Calculated properties

Calculations on Zr₃Si₃N₈ (P6̄) (+0.8% biaxial strain parallel to (0001)) with HSE06@PBE yield a calculated electronic band gap of 3.34 eV.